Within r2SCAN+rVV10, TlMgCl3 in Pm-3m is found to have a density ρ of 4.61 g/cm³, an energy relative to the most stable decomposition products of 13 meV per atom and an E<sub>coh</sub> of 3.46 eV per atom.
La<sub>2</sub>SeS<sub>2</sub> in #62 was studied in HSE06 with spin-orbit coupling, where its difference between the direct and fundamental band gaps (HSE06+SOC) equals 0.00 eV and its HSE06 band gap reduction due to spin-orbit coupling equals 0.07 eV.
Within PBE, Y<sub>2</sub>CrH<sub>6</sub> in #225 is found to have a magnetic moment of 0.00 μ_B/atom.
CsNbB<sub>2</sub>O<sub>6</sub> in #31 was studied in r2SCAN+rVV10, where its density ρ equals 3.94 g/cm³, its energy relative to the most stable decomposition products equals -5 meV per atom and its E<sub>coh</sub> equals 6.47 eV per atom.
Within HSE06, LiLaO<sub>2</sub> in #14 is found to have a computed smallest direct gap of 5.47 eV.
Within r2SCAN+rVV10, Mn<sub>3</sub>SnSe<sub>5</sub> in #20 is found to have a volume of 21.9 A^3/atom.
Within r2SCAN+rVV10, K<sub>7</sub>Si<sub>3</sub>C<sub>32</sub>F<sub>21</sub> in #1 is found to have a density ρ of 2.27 g/cm³, an energy relative to the most stable decomposition products of 102 meV per atom and an E<sub>coh</sub> of 6.10 eV per atom.
K2CaMnCl6 in R-3, rhombohedral was studied in r2SCAN+U (remark: the magnetic order is undecided), where its largest atomic magnetic moment equals 4.55 μ_B, its J<sub>s</sub> equals 0.20 T and its energy advantage of parallel spin alignment over the best alternative arrangement equals 0.0 meV per magnetic atom.
CsAgBr<sub>3</sub> in #139 was studied in HSEsol, where its volume equals 32.1 A^3/atom.
δ-NbH<sub>2</sub> was studied in isotropic Eliashberg theory in r2SCAN, where its T<sub>c</sub> (iso. Eliashberg, r2SCAN) equals 1.0 K.
Within r2SCAN, BaPbUO<sub>6</sub> in #63 is found to have a volume of 15.2 A^3/atom.
K<sub>2</sub>CuTaS<sub>4</sub> in #5 was studied in r2SCAN+rVV10, where its density ρ equals 3.65 g/cm³, its energy relative to the most stable decomposition products equals -4 meV per atom and its E<sub>coh</sub> equals 4.57 eV per atom.
LiTaPd2 in C2/m (no spin) was studied in r2SCAN, where its density ρ equals 10.78 g/cm³, its E<sub>coh</sub> equals 4.71 eV per atom and its N(E<sub>F</sub>) equals 0.521 per eV per atom.
Within r2SCAN, HfRu<sub>3</sub>B in #127 is found to have a magnetic moment of 0.00 μ_B/atom.
Pb<sub>2</sub>ZnTiO<sub>5</sub> in #99 was studied in HSE06, where its computed bandgap equals 1.90 eV.
Within r2SCAN, RbLiLu<sub>2</sub>O<sub>4</sub> in #160 is found to have a formation enthalpy of -3.02 eV per atom.